First-principles data

Within r²SCAN, the V_Ti–P complex in titanium(IV) carbide (No. 225) (remark: not checked against measurements; the lowest interstitial has a host atom off its site, which may take a high barrier to reach; in the undisturbed crystal it would dissolve less, bind to vacancies more strongly and perhaps move faster; the lone vacancy reconstructs, with host C displaced off the lattice sites) is found to have a common logarithm of the vacancy content per matrix atom that puts half of the P in P–vacancy complexes at 100 °C of -74.5, a common logarithm of the vacancy content per matrix atom that puts half of the P in P–vacancy complexes at 400 °C of -41.0 and a common logarithm of the vacancy content per matrix atom that puts half of the P in P–vacancy complexes at 800 °C of -25.5. The bound vacancy–phosphorus pair in palladium (No. 225) was studied in r2SCAN+rVV10 on rescaled r2SCAN geometries (remark: not checked against measurements; run without spin, though r2SCAN would give the crystal moments), where its common logarithm of the vacancy content per matrix atom that puts half of the P in P–vacancy complexes at 100 °C equals -17.7, its common logarithm of the vacancy content per matrix atom that puts half of the P in P–vacancy complexes at 400 °C equals -10.7 and its common logarithm of the vacancy content per matrix atom that puts half of the P in P–vacancy complexes at 800 °C equals -7.4. The V_Ni–P complex in Ni₂Al₃ intermetallic (No. 164) was studied in r2SCAN+rVV10 on rescaled r2SCAN geometries (remark: not checked against measurements), where its common logarithm of the vacancy content per matrix atom that puts half of the P in P–vacancy complexes at 100 °C equals -13.5, its common logarithm of the vacancy content per matrix atom that puts half of the P in P–vacancy complexes at 400 °C equals -7.6 and its common logarithm of the vacancy content per matrix atom that puts half of the P in P–vacancy complexes at 800 °C equals -4.9. Within RPBE on rescaled r2SCAN geometries, P trapped at a vacancy of Si in Ni2Si (Pnma) (remark: not checked against measurements; the lowest interstitial has a host atom off its site, which may take a high barrier to reach; in the undisturbed crystal it would dissolve less, bind to vacancies more strongly and perhaps move faster) is found to have a common logarithm of the vacancy content per matrix atom that puts half of the P in P–vacancy complexes at 100 °C of -61.3, a common logarithm of the vacancy content per matrix atom that puts half of the P in P–vacancy complexes at 400 °C of -34.3 and a common logarithm of the vacancy content per matrix atom that puts half of the P in P–vacancy complexes at 800 °C of -21.8. P trapped at a vacancy of N in TiAlN2 (I41/amd) was studied in r²SCAN (remark: not checked against measurements; the small cell strains the interstitial, raising its energy), where its common logarithm of the vacancy content per matrix atom that puts half of the P in P–vacancy complexes at 100 °C equals -85.9, its common logarithm of the vacancy content per matrix atom that puts half of the P in P–vacancy complexes at 400 °C equals -47.6 and its common logarithm of the vacancy content per matrix atom that puts half of the P in P–vacancy complexes at 800 °C equals -29.7. Within r2SCAN+rVV10 on rescaled r2SCAN geometries, the V_Mo–P complex in trimolybdenum silicide (No. 223) (remark: not checked against measurements) is found to have a common logarithm of the vacancy content per matrix atom that puts half of the P in P–vacancy complexes at 100 °C of -88.1, a common logarithm of the vacancy content per matrix atom that puts half of the P in P–vacancy complexes at 400 °C of -49.0 and a common logarithm of the vacancy content per matrix atom that puts half of the P in P–vacancy complexes at 800 °C of -30.9.